{"formula": "orthorhombic Ti4Cr2AlSn", "sg": "Pmmm, no. 47", "xc": "r²SCAN", "largest atomic moment [μB]": 3.10, "magnetisation [T]": 0.00, "size of the spin polarisation at Fermi level [%]": 0.00, "lead of parallel spins over the best other order [meV per magnetic atom]": -373}
{"formula": "cubic Ti2Co3CuAl2", "sg": "Pn-3m, no. 224", "xc": "r²SCAN", "remark": "the magnetic order is undecided", "net magnetic moment [μB/atom]": 0.00}
{"formula": "orthorhombic SrHfSnS5", "sg": "Imma, no. 74", "xc": "r²SCAN", "formation energy [eV/atom]": -1.30}
{"formula": "KMn4Fe2O11(OH)", "sg": "C2/m", "xc": "r2SCAN+U", "net magnetic moment [μB/atom]": 0.10}
{"formula": "Ag3VO4", "sg": "I-42m", "xc": "r²SCAN", "density [g/cm³]": 5.99, "energy above competing phases [meV/atom]": 38}
{"formula": "Ce2CoSe4", "sg": "P21", "xc": "r²SCAN", "lead of the best altermagnetic order over the best other [meV per magnetic atom]": -2.3}
{"formula": "monoclinic CoSi", "sg": "P21/c, no. 14", "case": "(012) surface, no spin", "xc": "r²SCAN", "surface energy [J/m2]": 2.15}
{"formula": "trigonal BiPa2S6", "sg": "P-3, no. 147", "xc": "r2SCAN+rVV10", "net magnetic moment [μB/atom]": 0.00}
{"formula": "monoclinic Ca2LaGaS5", "sg": "P21/m, no. 11", "xc": "r²SCAN", "formation energy [eV/atom]": -1.93}
{"formula": "hexagonal Ni4AlAs3", "sg": "P-6m2, no. 187", "case": "(10-13) surface, no spin", "xc": "r²SCAN", "surface energy [J/m2]": 1.03}
{"formula": "monoclinic Mn3SiO8", "sg": "C2/m, no. 12", "xc": "r2SCAN+U", "formation energy [eV/atom]": -2.11}
{"formula": "monoclinic FePTe", "sg": "P21/c, no. 14", "case": "(100) surface, no spin", "xc": "r²SCAN", "ionization energy [eV]": 5.07}
{"formula": "tetragonal TiTaCr", "sg": "P4122, no. 91", "xc": "r²SCAN", "net magnetic moment [μB/atom]": 0.00}
{"formula": "monoclinic IrCuSi2", "sg": "P21/m, no. 11", "xc": "r²SCAN", "formation energy [eV/atom]": -0.33}
{"formula": "tetragonal WFe4B2P", "sg": "I4/mcm, no. 140", "xc": "r²SCAN", "net magnetic moment [μB/atom]": 0.00}
{"formula": "orthorhombic LuRhO3", "sg": "Pnma, no. 62", "case": "no spin", "xc": "r²SCAN", "theoretical band gap [eV]": 1.37, "experiment": "LuRhO3 (perovskite, Pnma): band gap 2.2 eV (approximate value)"}